Calculated properties

PBEsol+SOC run on (100)-oriented SmCoGe surface (space group #62), thickness t = 3.6 Å (remark: doubtful) finished: work function φ = 3.15 eV